With TASK, we obtain for interstitial oxygen near the interface between amorphous La2O3 and the underlying amorphous SiO2 (host: amorphous La2O3, depth from interface 1: 4.4 Å, coordination at charge +2: 2 La + 1 Si, at charge -2: 2 La + 1 Si) (remark: one site in one model; one charge is only metastable; includes a wider rearrangement of the stack; the defect moves or rebonds away from this site; not converged with the cell's size; its depth differs with its charge; the same calculation in HSE06 missed its lab check) a +1/0 CTL referenced to the VBM of amorphous La2O3 of -0.14 eV.
With HSE06, we obtain for H interstitial in an amorphous In-Zn mixed oxide (In:Zn = 1:2 by moles of metal) (156-atom supercell, sample 7, EF at the CBM, referenced to ½H2) (remark: a learned potential made the glass; the activation energy is too high, to judge by measurements; corrected for the glass's own relaxation) an E_form,min + E_mig (long-range), charge +1 of -0.24 eV.
With HSE06, we obtain for a N-on-As substitution neighboring an O-on-As substitution (NAs–OAs) in GaAs (charge 0, spin 1/2, about Cs symmetry, nucleus: Ga with 4 As at 2.45 to 2.46 Å, 4.06 Å from the atom with the most spin, mean of 2 alike) (remark: this charge is never the stable one) an atomic spin population (Voronoi partitioning) of 0.022 electrons, an atomic s spin population ρs (PAW sphere) of 0.005 electrons, a p-projected spin magnetization within the atom's PAW sphere of 0.010 electrons and a d-orbital spin population in the atom's PAW sphere of 0.003 electrons.
With r2SCAN with semicore states, we obtain for an O atom (bonded to 2 Ga and 2 Zn at 1.92 to 2.35 Å) in a-Ga-Zn-O (cation ratio Ga:Zn = 1:1) (undefected host, quenched structure no. 5) (remark: such values missed their lab check; a learned potential made the glass) a ¹⁷O quadrupole coupling C_Q (eQV_zz/h) of -2.18 MHz.
With PBEsol, we obtain for As substituting for Si at the coincidence interface of Si-terminated NiSi2(111) with Ti-terminated TiN(111) (one solute atom per 0.88 nm², matched at 7:12 surface cells, rotated by 10.9°, TiN strained by -2.8% and -2.8%) (remark: not checked against measurements; an idealized interface, with no sites tried inside the TiN) a segregation energy at the most stable site, relative to a substitutional site in bulk NiSi2 (negative = favorable segregation) of -0.64 eV.
With rev-vdW-DF2, we obtain for the band of the bend of OH bonded to two Zn (mixed with the bend of OH bonded to Ga and In; the lower in wavenumber of 2 such; one mode per cell) at the reacting site before the step O-H* + O-SiH2(NEt2)* → (O)2SiH2* + HNEt2 (earlier: SiH2(NEt2)2 binds at O-H and loses NEt2 as HNEt2) on amorphous InGaZnO4 with 6.9 OH per nm² (1.2 nm² cell) (remark: not checked against measurements; one small patch, and a learned potential made the glass) an IIR per cell (E ⊥ surface) of 0.0 km/mol.
Calculations on the gas-phase dissociative ionization e⁻ + Pt(C2Me2)(CO)2 → Pt(CO)2⁺ + MeC≡CMe + 2 e⁻ (C2Me2: 2-butyne) with r2SCAN-D4//ωB97X-D3(BJ) (remark: not checked against measurements) yield a thermochemical onset at 0 K of 10.76 eV.
Calculations on RuCp2 adsorbed on GaN(10-10), with one NH2 on each top Ga and one H on each top N (coverage 1.01 per nm², intact) with r2SCAN+rVV10 yield a closest nonbonded contact between adsorbate Ru and surface H of 3.15 Å.
With harmonic transition-state theory on RPBE//rev-vdW-DF2, we obtain for the reaction Al(CH3CH(CH2)CH3)2(Me-amd)* → Al(CH3CH(CH2)CH3)2* + Me-amd* on Al/Cu-terminated θ-CuAl2(101) (Me-amd: N,N'-dimethylacetamidinate) a log10 of the reverse rate constant in s⁻¹ at 300 °C, per site at unit coverages of 8.4 and a log10 of the reaction probability per gas-surface collision at 300 °C of -12.1.
With r2SCAN, we obtain for orthorhombic MgZnO2 (Pmc2₁) doped with Si at 3.12% of the Zn sites, i.e. 6.6×10²⁰ Si per cm³ (neutral dopants arranged periodically in an ordered alloy, fixed undoped r2SCAN cell, without spin-orbit interaction) (remark: not checked against measurements) an electron Fermi energy (EF − Ec) from the unperturbed host band structure at the same carrier concentration of 1.096 eV and a DOS at the Fermi level in the rigid-band approximation (undoped host, same electron density) of 2.3e+21 per eV per cm³.
Calculations on gaseous Te(OMe) (name: methoxotellurium) with binary-encounter-Bethe (BEB) theory on G0W0 levels//ωB97X-D3(BJ) (remark: not checked against measurements) yield an electron-impact ionisation rate coefficient for Maxwellian electrons at kT = 2 eV of 7e-16 m³/s, an electron-impact ionisation rate coefficient for Maxwellian electrons at kT = 3 eV of 4.1e-15 m³/s, an electron-impact ionisation rate coefficient for Maxwellian electrons at kT = 5 eV of 2e-14 m³/s and an electron-impact ionisation rate coefficient for Maxwellian electrons at kT = 10 eV of 8.6e-14 m³/s.
With detailed balance with unit sticking on optB88-vdW//rev-vdW-DF2, we obtain for Al(C2H5)2Cl adsorbed on Al-terminated γ-TiAl(110) (remark: the same calculation in rev-vdW-DF2 missed its lab check on binding energies; some starts fell apart, so it may be short-lived) a log10(kd/s⁻¹) for desorption at 200 °C of 2.8.
Calculations on an H atom (neighbours Zn at 1.75 Å (which has 3 O), In at 1.85 Å (3 O); nearest O at 2.27 and 2.63 Å) at an O vacancy with one H 2.2 Å away (charge 0; as H on metal; the missing O was bonded to 2 In and 1 Ga; the metals nearest to the vacant site are In at 1.7 Å, Ga at 1.9 Å, In at 2.9 Å, Zn at 3.2 Å and In at 3.4 Å) in amorphous In-Ga-Zn oxide (In:Ga:Zn = 3:1:1) with r2SCAN (remark: a learned potential made the glass; it may ionize in a larger cell; this form is never the stable one in HSE06) yield a s contribution to the local spin moment in the PAW sphere of 0.065 electrons.
Calculations on Ta at the coincidence interface of Ir(111) with O-terminated α-quartz SiO2(0001) (substituting on the most compressed Ir site, one solute atom per 0.83 nm², matched at 13:4 surface cells, rotated by 13.9°, SiO2 strained by -0.4% and -0.4%) with r2SCAN (remark: not checked against measurements; an idealized interface, with no sites tried inside the SiO2; the partner has distorted; may depend strongly on the coverage) yield a segregation energy relative to a substitutional site in bulk Ir (negative = favorable segregation) of -1.19 eV.
Calculations on wurtzite-type GaN with beryllium substituted on 25% and silicon on 25% of the cation sites (stress-free, single Ga24Be12Si12N48 special quasirandom structure, lowest-barrier path found without constraints for polarization reversal in 48 formula units) with LDA (remark: not checked against measurements) yield an activation barrier for ferroelectric switching of 98.4 meV per formula unit.
With PBEsol on HSE06 geometries, we obtain for C on Si's site next to Hf on Si's site in alpha-quartz SiO2 (space group P3221) (charge +1, spin 1/2, about C1 symmetry, nucleus: O with 1 Si at 1.68 Å, with the most spin) a ¹⁷O isotropic hyperfine coupling constant of -24.1 MHz, a ¹⁷O anisotropic hfi parameter (A∥ − a)/2 of -114 MHz, a CQ(¹⁷O) of -12.7 MHz and an atomic spin population (Voronoi partitioning) of 0.781 electrons.